Simulation summary

At the r²SCAN level, Nb_Si at the Si core of the basal-plane 30° Shockley partial dislocation in silicon carbide (space group P6₃mc) (4H polytype, Burgers vector 1/3⟨1-100⟩, line along ⟨11-20⟩, glide plane (0001), core structure: glide set, with its core atoms paired along the line, one defect per 12.3 Å of line) (remark: this method missed its lab check in Si) shows a binding energy to the dislocation (positive = attractive) at a Fermi level 0.44 eV above the VBM of 0.78 eV and a binding energy to the dislocation (positive = attractive) at a Fermi level 2.44 eV above the VBM of 1.12 eV.
At the r²SCAN level, interstitial Na at the 90° Shockley partial in Si (space group Fd-3m) (Burgers vector 1/6⟨112⟩, line along ⟨110⟩, glide plane (111), core structure: glide set, with the single-period reconstruction, one defect per 15.4 Å of line) (remark: this method missed its lab check; the clean core has a lower form, which was corrected for) shows a binding energy to the dislocation (positive = attractive) at a Fermi level 0.08 eV above the VBM of 1.34 eV and a binding energy to the dislocation (positive = attractive) at a Fermi level 0.59 eV above the VBM of 1.34 eV.